DFT results

Q: What does HSE06 hybrid DFT give for the Ta-Y pair (TaHf–YHf) in monoclinic hafnia (charge +1, spin 1/2, about C1 symmetry, nucleus: O with 3 Hf at 2.03 to 2.15 Å, 2.76 Å from the atom with the most spin)?
A: The isotropic ¹⁷O HFCC is -9.46 MHz, the ¹⁷O anisotropic hfi parameter (A∥ − a)/2 is -9.69 MHz, the ¹⁷O nuclear quadrupole coupling e²Qq/h is -1.29 MHz, the asymmetry of the EFG tensor is 0.87, the net spin within the atom's Voronoi cell is 0.055 electrons and the net s-electron spin within the atom's projector augmented-wave sphere is 0.002 electrons.

Q: What does rev-vdW-DF2//r²SCAN+rVV10 give for Si(111)-(2×2) with adatoms and rest atoms, originally bare, with an adsorbed HF density of 5.9 nm⁻² (1.53 nm² slab cell) (remark: a rebuilt layer, which a real surface needn't reach; r2SCAN+rVV10 missed its lab check on level shifts)?
A: The modification-induced vacuum level shift, measured against the potential deep inside the slab is 0.66 eV.

Q: What does r²SCAN molecular dynamics give for the recoil ejection of O from the surface of bare anatase TiO2(101) (outward normal impulse on an outermost oxygen atom bound to the surface via 2 titanium neighbors, recoil energy 9.947 eV, one trajectory in a 1.16 nm² simulation cell at 0 K)?
A: The mag. moment on the O (atomic spheres, 70.17 fs) is 1.36 Bohr magnetons.

Q: What does harmonic transition-state theory on RPBE//rev-vdW-DF2 give for HI* → H* + I* on Al-terminated Al3Ta(110) with 6.5 I/nm² preadsorbed (slab cell with a surface area of 1.4 nm²) (remark: the surface itself rearranges; the layer rearranges into a lower form than its reference; the layer rearranges into a higher form than its reference, and a lower one may exist; an adsorbed state may be short-lived; the layer has a lower arrangement that the search missed; the products may have a lower form, or attract)?
A: The base-10 logarithm of the per-site reverse rate constant in s⁻¹ at 300 °C and unit coverages is 6.2.

Q: What does HSE06 hybrid DFT give for Al on Si's site near the interface of Si3N4 on the polar faces of Al0.25Ga0.75N (1.7 Å into the amorphous Si3N4 from interface 1, the metal face, (0001), of Al0.25Ga0.75N against Si3N4, at a site bonded to 4 N) (remark: one site in one model; this method missed its lab check; includes rebonding)?
A: The optical (vertical) defect level for charge 0 → -1, referenced to the valence band edge of Al0.25Ga0.75N is 2.22 eV, the E_rel (q: 0 → -1, after the vertical transition) is 1.07 eV and the configuration coordinate displacement ΔQ for the 0/-1 transition is 5.5 amu^½ Å.

Task: estimate the RPBE result for a single Ti adatom on Co(0001) under 1.5% of biaxial tension (remark: not checked against measurements).
Answer: adatom migration barrier for hopping in the most favourable direction 0.192 eV

Q: What does r²SCAN+rVV10 give for the added Rh atom (originally bonded to 3 Rh) carrying 3 acac on Rh(111) with an adatom (1.55 nm² cell) (remark: a state may be metastable; crowded by its periodic images; its electronic state is in doubt; r2SCAN+rVV10's magnetism here may be an artefact)?
A: The Bader charge of the Rh atom is 0.92 e, the total net charge on the ligands (Bader) is -2.10 e, the outward atomic displacement of Rh is 0.48 Å, the shortest Rh–surface bond length is 2.57 Å and the residual coordination number of the Rh atom to the surface is 2.

Q: What does HSE06 on r²SCAN geometries give for an O atom (bonded to 1 In and 2 Ga; 3.97 Å from the defect) at interstitial H (charge -1; as H on metal; nearest metals In at 1.8 Å, In at 2.2 Å, In at 2.5 Å, Ga at 3.0 Å and Ga at 3.2 Å) in amorphous In-Ga oxide (In:Ga = 1:1) (remark: such values missed their lab check; a learned potential made the glass; usually not the lowest form at this charge)?
A: The ¹⁷O quadrupolar coupling constant C_Q is 4.22 MHz.

Q: What does PBEsol on rescaled r²SCAN geometries give for a free-standing 0.71 nm thick (111) film of Ag [Fm-3m] (3 atomic layers, with 6.9 O atoms/nm² adsorbed in an ordered layer on the top face)?
A: The largest local magnetic moment on any atom is 0.35 Bohr magnetons, the lowest signed atom-resolved magnetic moment (positive along the largest moment) is 0.00 Bohr magnetons and the sum of local magnetic moments per 7-atom cell is 0.52 Bohr magnetons.

Q: What does optB88-vdW on rev-vdW-DF2 geometries give for an ordered monolayer of the carboxylic acid C19H38O2 (R-COOH → RCOO* + H*, R = octadecyl, H* on a surface anion) on bare AlN(10-10) (remark: not checked against measurements; a small difference, which magnifies errors)?
A: The reaction energy ΔE_r per molecule inserted into the monolayer (from 2.59 to 3.24 molecules/nm², negative if downhill) is -6.9 eV and the reaction energy ΔE_r per molecule inserted into the monolayer (from 3.24 to 4.32 molecules/nm², negative if downhill) is -4.7 eV.

Q: What does harmonic transition-state theory on rev-vdW-DF2 give for the surface reaction SiH2I2_ad → SiH2I_ad + I_ad on Si-terminated TaSi2(10-12) in the presence of 9.2 coadsorbed Cl per nm² (slab cell with a surface area of 1.53 nm²) (remark: this method missed its lab check on clean surfaces' barriers; the layer has a lower arrangement that the search missed; the barrier may be too high, as the path starts above the reactants' lowest state; the surface itself rearranges; counts from the reactant's rearranged layer; the top may be too high, as its layer is in a higher form than the reactant's; may include a further rebuilding of the surface; the layer is metastable; DFT didn't follow the whole path)?
A: The common logarithm of the reaction probability per surface collision from the gas phase at 300 °C, layer blocking not included is -24.1.

Q: What does HSE06 hybrid DFT give for a silicon vacancy close to the Si(001)/Si2N2O interface (d = 5.0 Å into Si from interface 2, 4 bonded Si neighbours) (remark: one site in one model)?
A: The total spin magnetization in charge state -1 is 1 Bohr magnetons, the minimum silicon–silicon separation across the vacancy in the -1 charge state is 2.60 Å and the maximum Hirshfeld spin moment on a single atom (Si), charge state -1 is 0.23 Bohr magnetons.

Q: What does r2SCAN meta-GGA give for N_i diffusion in osmium [P63/mmc, No. 194] (at the highest-energy transition state for diffusion along [001], N coordinated by 3 Os)?
A: The lower N vibrational frequency ħω normal to the jump path in a rigid host lattice is 111 meV and the energy ħω of the higher of the two N modes transverse to the diffusion path (frozen lattice) is 111 meV.

Task: estimate the harmonic transition-state theory on optB88-vdW//rev-vdW-DF2 result for the reaction Ru(CH2CHCH2)2(cod)* → Ru(CH2CHCH2)2* + cod* on Ru(0001) precovered with 7.5 NH per nm² (1.59 nm² cell, cod: 1,5-cyclooctadiene) (remark: the same calculation in rev-vdW-DF2 missed its lab check on clean surfaces' barriers; the layer has a lower arrangement that the search missed; may be too fast, as any rise to the separated fragments isn't counted).
Answer: log10 of the forward rate constant in s⁻¹ at 200 °C -7.7, log10 of the forward rate constant in s⁻¹ at 300 °C -3.5, log10 of the forward rate constant in s⁻¹ at 400 °C -0.5 and common logarithm of the reaction probability per surface collision from the gas phase at 300 °C, layer blocking not included -11.8

Task: estimate the r²SCAN+rVV10 with HSE06 band edges result for interstitial Pt in cristobalite-like GeSe2 [I-42d] (remark: a lower state may be missing; spin-orbit coupling matters here, and is left out; less sure for a partly filled d or f shell).
Answer: (+/2+) CTL above the VBM 0.36 eV, (+/2+) CTL below the CBM 2.02 eV, (0/+) CTL above the VBM 0.62 eV, (0/+) CTL below the CBM 1.75 eV, (2−/0) CTL above the VBM 1.77 eV and (2−/0) CTL below the CBM 0.60 eV

Q: What does HISS give for the C-F pair (CSi–FC) in 4H-silicon carbide (on h-site Si and k-site C, then h-site C and h-site Si after taking an electron, spin moment 1 μB for charge -2 and 0 μB for charge -3, metastable state at charge -3) (remark: one charge is never the lowest (negative U); such barriers missed their lab check, and real ones can be far lower)?
A: The classical e⁻ capture barrier (CCD curve crossing, q_initial = -2) is 0.07 eV and the Marcus barrier height for electron trapping at the defect with charge -2 is 0.07 eV.

Q: What does DFT (PBEsol) give for the band of the Si-O stretch of O bonded to Hf and Si (mixed with the Hf-O stretch of O bonded to Hf and Si; one mode per cell) at the reacting site before the step O-Hf(C5H5)(NMe2)2* → O-HfH(C5H5)(NMe2)* + MeN=CH2 (earlier: HfCp(NMe2)3 binds at O-H and loses NMe2 as HNMe2) on Q³ α-cristobalite SiO2(101) surface (4.9 SiOH nm⁻²) (1.6 nm² per periodic cell) (remark: not checked against measurements; rough, from few k-points)?
A: The infrared intensity per cell, sum of the two in-plane polarizations is 260 km/mol.

Q: What does HSE06 on r²SCAN geometries give for an In atom (bonded to 6 O; 2.76 Å from the defect) at two interstitial H from a split H2 (charge 0; as one H on metal and a hydroxyl; the metals nearest to either H are In at 1.7 Å, Ga at 2.5 Å, In at 2.7 Å, In at 2.8 Å and In at 3.0 Å) in amorphous InGaO_x (In/Ga = 2/1) (remark: such values missed their lab check, which had only other elements; a learned potential made the glass)?
A: The ¹¹⁵In quadrupole coupling C_Q (eQV_zz/h) is -271 MHz.

Q: What does r²SCAN+rVV10 + harmonic transition-state theory on rescaled r²SCAN geometries and vibrations give for B_i diffusion in tantalum metal [P42/mnm, No. 136] (highest-D direction, (001) in-plane) (remark: the same calculation in r2SCAN missed its lab check on diffusivities)?
A: The common logarithm of the diffusion constant in m² s⁻¹ at 100 °C is -20.6, the common logarithm of the diffusion constant in m² s⁻¹ at 400 °C is -13.9, the common logarithm of the diffusion constant in m² s⁻¹ at 800 °C is -10.8, the activation energy for diffusion from the Arrhenius slope at 400 °C is 1.11 eV and the base-10 logarithm of the Arrhenius prefactor for diffusion in m²/s at 400 °C is -5.6.

Q: What does RPBE on r²SCAN geometries give for vacancy-assisted Pt migration in AlCTa2 [P63/mmc, No. 194] (substituting for Al, as a complex with a vacant Al site) (remark: not checked against measurements; activation energies built on it missed their lab check)?
A: The migration barrier within the (001) plane is 0.60 eV and the energy of the highest solute–vacancy exchange transition state above the lowest-energy solute–vacancy pair is 0.57 eV.

Task: estimate the RPBE on r²SCAN geometries result for substitutional Re on the Ta site in amorphous Ta75Si25 (average over sites) (remark: not checked against measurements; a learned potential made the glass; sites were chosen for an easy hop of the host's atom).
Answer: defect-pair binding energy with a neighbouring V_Ta (positive: attractive, negative: repulsive) -0.07 eV, ΔE‡ for the hop into a neighboring Ta vacancy 1.30 eV and E_a(vacancy hop) − E_a(Ta self-hop), from barrier difference minus vacancy binding 0.92 eV

Q: What does r²SCAN-D4//ωB97X-D3(BJ) give for the reactant complex of the gas-phase ligand exchange HfH(CH3O)3 + BH3 → HfH2(CH3O)2 + BH2OCH3 (singlet) (remark: not checked against measurements)?
A: The enthalpy change from the free reactants at 298 K is -218.5 kJ mol⁻¹.

Task: estimate the ωB97M-V//ωB97X-D3(BJ) result for the reactant complex of the gas-phase oxidative addition Ru(tmm)(CO)2 + H2S → RuH(tmm)(SH)(CO)2 (singlet; tmm: trimethylenemethane) (remark: not checked against measurements).
Answer: enthalpy change from the free reactants at 298 K -106.0 kJ mol⁻¹

Q: What does DD-PBE0 give for Cl on O's site in amorphous In-Ga-Zn oxide (In:Ga:Zn = 1:1:2) (remark: a learned potential made the glass; not checked against measurements)?
A: The site-to-site spread (1σ) in the reaction energy of filling V_O from ½Cl2 (empty q = +2, filled q = +1, E_F at the CBM) is 0.83 eV.